Q: What does DFT (r2SCAN) give for Ga_Si at a Lomer edge dislocation in Si in #227 (Burgers vector 1/2⟨110⟩, line along ⟨110⟩, glide plane (001), core structure: 5/7 ring, one defect per 15.4 Å of line) (remark: this method missed its lab check; the crystal between the cell's cores is strongly sheared)?
A: The dislocation binding energy for a Fermi level 0.21 eV above the valence band maximum, positive if attractive is 0.76 eV and the dislocation binding energy for a Fermi level 0.54 eV above the valence band maximum, positive if attractive is 0.76 eV.